First-principles data

a single Au adatom on 4% biaxially tensile-strained freestanding monolayer 2H-MoS$_{2}$ was studied in HSE06 (remark: not checked against measurements), where its binding energy of the free neutral atom to the sheet (positive if bound) equals 0.48 eV.

Within rev-vdW-DF2, an interstitial of Ti within the atomic layer of free-standing single-layer InSe (remark: the same atoms are lower as another defect; not checked against measurements) is found to have a binding energy of the free neutral atom to the sheet (positive if bound) of 3.68 eV.